Computed values

With scalar-relativistic r²SCAN, we obtain for an isolated pair of neutral Ni and Ag atoms (lowest electronic state found, positive if the Ag end is positive) an electric dipole moment at an internuclear distance of 0.3 Å of 0.73 D, an electric dipole moment at an internuclear distance of 0.35 Å of 0.27 D, an electric dipole moment at an internuclear distance of 0.4 Å of 0.79 D, an electric dipole moment at an internuclear distance of 0.45 Å of 2.27 D, an electric dipole moment at an internuclear distance of 0.5 Å of 1.89 D and an electric dipole moment at an internuclear distance of 0.6 Å of 1.61 D.
Calculations on the aqueous cleavage of the Si-N bond of Si(NH2)2(OH)-NHSiH3 (a cluster model of silicon nitride) by acetic acid (3 further explicit waters, etchant at 1 mol/L, associative path) with r²SCAN-D4/SMD//B3LYP-D4 (remark: this method missed its lab check; in ωB97M-V/SMD it lies below a neighboring minimum, so is no barrier from that side) yield a free energy of the H-transfer transition state TS3 relative to the isolated reactants at 25 °C of -21.4 kJ/mol.
Calculations on the reaction Zn* + 2 F* + 2 CF3COOH(g) → Zn vacancy + Zn(CF3COO)2(g) + 2 HF(g) at a top Zn atom (originally bonded to 4 F and 1 O) on fluorinated wurtzite ZnO(10-10), with 11.9 F per nm² (1.34 nm² cell) with rev-vdW-DF2//r²SCAN+rVV10 (remark: r2SCAN+rVV10 missed its lab check on which materials etch; the surface is metastable, as it has a lower form) yield an overall energy of reaction per atom etched of 1.91 eV.
With PBE0-D3(BJ)/SMD//B3LYP-D4 with no outer waters, we obtain for the complexation reaction [Au(H2O)4]³⁺ + C2O4²⁻ = [Au(C2O4)(H2O)2]⁺ + 2 H2O in water (ligand, in any protonation state: oxalate) (remark: the same calculation in ωB97M-V/SMD missed its lab check; the method's mean absolute error on like measurements is 8.8 log units) a log10 of the stability constant at 25 °C of 41.9.
Calculations on O2Si (space group P3_121) (α-quartz structure, in biaxial tension in (0001), equal strains in the plane, free along its normal) with GGA-PBEsol yield a mean in-plane Cauchy stress at a biaxial strain of 20% of 23.2 GPa, a mean in-plane Cauchy stress at a biaxial strain of 22% of 25.9 GPa, a mean in-plane Cauchy stress at a biaxial strain of 24% of 28.8 GPa, a mean in-plane Cauchy stress at a biaxial strain of 26% of 32.4 GPa, a mean in-plane Cauchy stress at a biaxial strain of 28% of 36.2 GPa and a mean in-plane Cauchy stress at a biaxial strain of 30% of 40.2 GPa.
Calculations on the O_i defect in V (space group Im-3m) (under 1 bar each of H2O and H2, if no compound forms) with r²SCAN+rVV10 on rescaled r²SCAN geometries (remark: the same calculation in r2SCAN missed its lab check on heats of solution; run without spin, though r2SCAN would give the crystal moments; beyond the dilute limit, so only a formal value) yield a log10 of the oxygen solubility (atoms per host atom) at 100 °C of 33.5, a log10 of the oxygen solubility (atoms per host atom) at 400 °C of 17.8 and a log10 of the oxygen solubility (atoms per host atom) at 800 °C of 10.7.
Calculations on the C_N–O_i pair in β-N4Si3 (space group P6_3/m) (charge +2, spin 1/2, on the N site with 3 Si at a mean 1.73 Å, about C1 symmetry, nucleus: Si with 3 N at 1.70 to 1.72 Å and 1 C at 1.85 Å, 1.85 Å from the atom with the most spin) with PBEsol on HSE06 geometries yield a local spin population from Voronoi analysis of 0.005 electrons.
With dielectric-dependent r²SCAN hybrid on r²SCAN geometries, we obtain for Sn on Ga's site at the threading screw (c-type) dislocation in GaN (space group P63mc) (Burgers vector [0001], line along [0001], lowest core structure found, one defect per 10.4 Å of line) (remark: the same calculation in r2SCAN missed its lab check in Si) a defect–dislocation interaction energy at defect charge q = +1, with attraction counted as positive of 0.50 eV.
With harmonic transition-state theory on optB88-vdW//rev-vdW-DF2, we obtain for the formation of EtCp_ads and H_ads from EtCpH_ads on the Ru(10-11) slab (EtCpH: 1-ethylcyclopentadiene) (remark: the same calculation in rev-vdW-DF2 missed its lab check on barriers) a log10 of the forward rate coefficient in s⁻¹ at 200 °C of 11.6, a log10 of the forward rate coefficient in s⁻¹ at 300 °C of 12.0, a log10 of the forward rate coefficient in s⁻¹ at 400 °C of 12.2, a base-10 logarithm of the per-site reverse rate constant in s⁻¹ at 300 °C and unit coverages of 5.7 and a base-10 logarithm of the reactive sticking coefficient at 300 °C of 0.0.
Calculations on the removal of one surface atom as PtBr4(g) on Br-covered Pt(111) at a coverage of 7.5 Br atoms/nm², starting from the clean surface (0.80 nm² cell) with rev-vdW-DF2//r²SCAN+rVV10 (remark: not checked against measurements; a rebuilt layer, which a real surface needn't reach; an upper bound) yield an energy required for removal at the least strongly held site found, any ligands being taken from the surface of 4.76 eV.
Calculations on an excess Cu atom in non-crystalline Ta2O5 (Fermi level at mid-gap) with HSE06 on r²SCAN geometries (remark: not checked against measurements; a learned potential made the glass) yield a most stable charge state of 2 e.
Calculations on the reactant-side complex in the gas-phase protolytic ligand exchange NbCl5 + CH3CH(CH3)OH → Nb(CH3CH(CH3)O)Cl4 + HCl (singlet) with r²SCAN-D4//ωB97X-D3(BJ) (remark: not checked against measurements) yield a ΔH(298 K) relative to separated reactants of -83.8 kJ/mol.
Calculations on a Si atom (bonded to 1 O at 1.72 Å and 2 Si at 2.40 Å; 0.0 Å from the defect's centre; 0.2 Å into the Si from the Si/SiO2 interface at the channel's upper face) at a Si dangling bond (backed by two Si and one O) (charge -1; 0.2 Å into the Si from the Si/SiO2 interface at the channel's upper face) in a stack of HfO2/SiO2 on Si(001) (model 2) with r²SCAN ΔSCF on HSE06 geometries (remark: atoms' shifts narrowly missed their lab check; one small model of the interface; the frozen core made Si's shifts 12% too large in test molecules) yield a Si 2p BE shift vs. the same atom without the defect of -1.66 eV.
With PBE0-D3(BJ)//ωB97X-D3(BJ), we obtain for the product-side complex in the gas-phase protolytic ligand exchange Rh(CH2CHCH2)(CO)2 + HCOOH → Rh(HCOO)(CO)2 + CH3CHCH2 (singlet) (remark: not checked against measurements) a ΔH(298 K) relative to separated reactants of -44.5 kJ/mol.
Calculations on the gas-phase reaction SnEt4 + H2S → SnEt3(SH) + C2H6 with ωB97M-V//PBE0-D3(BJ) (remark: not checked against measurements; the barrier from the reactants' complex may be much higher) yield a ΔH‡ (298 K), one step, relative to separated reactants of 137.7 kJ/mol, an apparent Gibbs free energy barrier of the single step at 298 K and 1 bar, relative to infinitely separated reactants of 183 kJ/mol, an apparent Gibbs free energy barrier of the single step at 500 K and 1 bar, relative to infinitely separated reactants of 213 kJ/mol and an apparent Gibbs free energy barrier of the single step at 700 K and 1 bar, relative to infinitely separated reactants of 243 kJ/mol.
Calculations on S-covered Al(111) at a coverage of 10.9 S atoms/nm², starting from the clean surface (0.83 nm² cell) with rev-vdW-DF2//r²SCAN+rVV10 (remark: a rebuilt layer, which a real surface needn't reach; r2SCAN+rVV10 missed its lab check on level shifts) yield a work function (WF) of 4.68 eV and a change in work function from the unmodified surface of 0.44 eV.